First-principles data

Calculations on MgIn2O4 (P21/m) with DFT-HSE06 yield a theoretical energy gap of 2.97 eV. Calculations on CsZnScF6 (P312) with DFT-PBEsol (remark: without LO-TO splitting) yield an ω_max(Γ) of 482 1/cm. Calculations on YInCO (P63mc) with DFT-r2SCAN yield an average volume per atom of 15.7 Å3/atom. Calculations on Ge2In2S5 (P-3m1) with DFT-HSE06 yield a theoretical energy gap of 0.00 eV. With DFT (LDA), we obtain for Y3GeTe2 (C2/m) a density of states within about 0.4 eV of the Fermi energy of 0.349 states/eV per atom. Calculations on TaTiSi2 (Pmn21) with rMS-RPBEl yield a density of states within about 0.2 eV of the Fermi energy of 0.490 states/eV per atom. With DFT (LDA), we obtain for ordered MgSe0.25Te0.75 (I-42m) a theoretical direct band gap of 2.216 eV. Calculations on SrMg2As2 (P-3m1) (+4.5% uniaxial strain along [0001]) with GW (G₀W₀@PBEsol) yield a theoretical direct band gap of 2.070 eV. Calculations on K2NiF4-type Ca2SiO4 (+2% biaxial strain in the (100) plane) with BEEF-vdW yield a theoretical direct band gap of 5.125 eV. With DFT-r2SCAN, we obtain for SrNiAgGa (R3m) (on the lattice of SrNiCuGa) a min. optical phonon freq. at Γ (imag. as negative) of 94.11 1/cm. Calculations on ordered BeBr1.5I0.5 (Cm) (on the lattice of Be2Cl3I) with r2SCAN+D3(BJ) yield a theoretical energy gap of 5.11 eV. With DFT-r2SCAN, we obtain for Ba2Mn2FeCoP4 (C222) (at 6 GPa) a cell length a of 5.326 Å, a b lattice parameter of 11.96 Å, a lattice constant c of 5.327 Å, a calculated density of 6.096 g/cm³, a ⟨dNN⟩ of 2.391 Å and a shortest Co–neighbor distance in the first coordination shell of 2.187 Å. Calculations on SrPdF6 (R-3m) with rev-vdW-DF2 yield a theoretical energy gap of 1.86 eV. Calculations on ZrHfNbN3 (P3m1) (-2.25% biaxial strain in the (0001) plane) with DFT-r2SCAN yield a density of states within about 0.2 eV of the Fermi energy of 0.331 states/eV per atom and an average in-plane stress (tensile positive) of -10.97 GPa. Calculations on MgZrCo4 (F-43m) with DFT-r2SCAN yield an average volume per atom of 13.5 Å3/atom. Calculations on Hg5Se3Te2 (Imm2) with DFT-HSE06 yield a theoretical energy gap of 0.00 eV. With DFT-PBEsol, we obtain for Ti2NbGa (Fm-3m) a density of states within about 0.2 eV of the Fermi energy of 0.808 states/eV per atom, a mean carrier speed at the Fermi energy of 3.815 10⁵ m/s, a Voigt–Reuss–Hill shear modulus of 59.85 GPa, a VRH Young's modulus of 157.8 GPa, an elastic modulus C11 of 190.6 GPa and an elastic modulus C12 of 121.6 GPa. Calculations on Ba2InPO6 (Fm-3m) with OFR2 (remark: doubtful) yield a directionally averaged hole effective mass (harmonic mean) of 1.248 m₀. Calculations on TiTaInC (P63mc) with DFT-PBEsol yield an elastic modulus C33 of 282.6 GPa, an elastic modulus C44 of 112.5 GPa, a polycrystalline Poisson's ratio ν (Hill average) of 0.234, a longitudinal sound speed in the polycrystalline material of 5.604 km/s, a transverse elastic wave velocity in the polycrystal of 3.304 km/s and a Debye temperature from elastic constants of 443.3 K. Calculations on RhAl (P213) with DFT-PBEsol yield an average volume per atom of 13.6 Å3/atom. With r2SCAN+D3(BJ)-ATM, we obtain for ordered CaSe0.8Te0.2 (I4/m) an average volume per atom of 27.0 Å3/atom. Calculations on rock-salt NbC (Fm-3m) (+1% biaxial strain in the (110) plane) with MEAM (force field) yield an E_strain of 4.422 meV atom⁻¹ and an average in-plane stress (tensile positive) of 5.900 GPa. With PET-OMAD-S (machine-learned potential), we obtain for NbMoCuAl3 (R3m) an average volume per atom of 14.3 Å3/atom. With DFT-PBEsol, we obtain for Cr2PtAu5 (I4/mmm) a density of states within about 0.2 eV of the Fermi energy of 0.540 states/eV per atom, a spin polarization near the Fermi level of 61.43 %, a Voigt–Reuss–Hill shear modulus of 44.12 GPa, a VRH Young's modulus of 122.0 GPa, an elastic modulus C11 of 219.6 GPa and an elastic modulus C12 of 139.8 GPa. With AM05, we obtain for TaV3Pt4 (I4/mmm) (remark: doubtful: it includes the strain energy of another functional's geometry) a mixing energy relative to VPt and TaPt in the P4/mmm structure of 7.703 meV atom⁻¹. With DFT-PBEsol, we obtain for In5NP2As2 (R3m) (-1.6% biaxial strain in the (0001) plane) an average volume per atom of 23.8 Å3/atom. With DFT-r2SCAN, we obtain for AlGaSb2O8 (P2) a largest normal-mode wavenumber at the simulation cell's Brillouin-zone center of 794.2 1/cm and a mixing energy relative to AlSbO4 and GaSbO4 in the P2/c structure of 3.242 meV atom⁻¹. Calculations on Ba2HfO4 (I4/mmm) (on the lattice of Ba2GeO4) with DFT-HSE06 yield a theoretical energy gap of 4.71 eV. With DFT-PBEsol, we obtain for Ge5Si2C (P3m1) (+0.75% uniaxial strain along [11-20]) a density of states within about 0.2 eV of the Fermi energy of 0.089 states/eV per atom, an E_strain of 0.418 meV atom⁻¹ and a σ (uniaxial, tension positive) of 0.948 GPa. With DFT-r2SCAN, we obtain for CrRh4CuGa2 (P4/mmm) a density of states within about 0.4 eV of the Fermi energy of 0.503 states/eV per atom and a largest local magnetic moment (spin contribution) of 2.711 μB. With WC, we obtain for Ga4SeSTe4 (P1) a theoretical energy gap of 1.21 eV. With SOGGA11, we obtain for RhPdAs (P4/nmm) (remark: without LO-TO splitting) an ω_max(Γ) of 282 1/cm.